When the reaction MoCp2Cl* → MoCp2* + Cl* on Mo(110) is calculated with RPBE//rev-vdW-DF2 (remark: this method puts whole depositions too far uphill), the energy of reaction with all species adsorbed separately is -0.73 eV.
When the reaction CH₂C(C)CC(CH)CH₂* + O* → CH₂C(C)CC(CH)CH* + OH* on the Ru(101̄5) surface is calculated with r²SCAN+rVV10//rev-vdW-DF2 (remark: not checked against measurements), the energy of reaction with all species adsorbed separately is 0.92 eV.